Calculated properties

Calculations on a C atom (bonded to 3 H and Si; C-Si 1.89 Å) of intact adsorbed SiMe3(NEt2) on Ru(0001)-p(2×2)-O (θ = 1/4, hcp sites) (coverage 0.99 per nm²) with r²SCAN ΔSCF on r²SCAN+rVV10 geometries (remark: not checked against measurements) yield a core-level C 1s binding-energy shift (relative to C bonded to 3 H and Si in gaseous SiMe3(NEt2), after adding the adsorbate-free surface's work function) of -0.77 eV.
Calculations on a C atom (bonded to 4 Si at 1.81 to 1.98 Å; 2.8 Å from the defect's centre; 1.3 Å into the 4H-SiC from the interface at the Si face (0001) of 4H-SiC) at interstitial H (charge +1; 1.5 Å into the amorphous SiO2 from the interface at the Si face (0001) of 4H-SiC) in a stack of nitrided SiO2 on the polar faces of 4H-SiC with PBEsol ΔSCF on HSE06 geometries (remark: atoms' shifts narrowly missed their lab check; one small model of the interface; includes a wider rearrangement of the stack; atoms move off their sites) yield a C 1s XPS peak shift toward higher binding energy relative to the mean line inside defect-free 4H-SiC of 0.98 eV, a C 1s core-level shift in the initial-state approximation, relative to the average for atoms inside the 4H-SiC in the absence of the defect of 1.01 eV and a C 1s binding energy shift due to final-state effects, relative to the average inside the 4H-SiC with the defect absent of -0.03 eV.
With PBEsol ΔSCF on r²SCAN+rVV10 geometries, we obtain for a C atom (in a molecule with no bond to the surface; bonded to 3 H and C; one of 3 alike) of intact adsorbed tBuNHNH2 on OH-terminated α-cristobalite SiO2(101) bearing 4.9 single Si–OH groups per square nanometer (coverage 0.61 per nm²) (remark: not checked against measurements) a core-level C 1s binding-energy shift (relative to C bonded to 3 H and C in gaseous tBuNHNH2, a mean over 3 such atoms) of 0.61 eV.
With r²SCAN ΔSCF on r²SCAN+rVV10 geometries, we obtain for a C atom (in C5H5; bonded to H and 2 C; one of 4 alike) of the adsorbed product of the step RuCp2 → Ru(C5H5)* + C5H5* on pristine aluminum (111) substrate (coverage 0.91 per nm²) (remark: not checked against measurements; the product may have lower forms) a C 1s CLS (reference: C bonded to H, 2 C and Ru in RuCp2 gas, adsorbate-free surface WF added) of -1.83 eV, an initial-state part of the C 1s shift (relative to C bonded to H, 2 C and Ru in gaseous RuCp2, after adding the adsorbate-free surface's work function) of 0.35 eV and a final-state (screening) part of the C 1s shift (relative to C bonded to H, 2 C and Ru in gaseous RuCp2, after adding the adsorbate-free surface's work function) of -2.18 eV.